Calculated properties

Formula  Space group  System  Theory  Remark  Hole conductivity effective mass (directional harmonic mean) [m_0]
ZrO2  P42/nmc  -0.5% uniaxial strain along [001]  LAK  doubtful  1.496
Sc2InN3  P-3m1  -  PW91  -  0.408
Ti2PbSrO6  I4mm, #107  in the BaSrTi2O6 lattice  PBEsol  doubtful  1.043
CdCaF4  R-3m, #166  (10-10)-plane biaxial strain: +2.25%  PBE  doubtful  3.917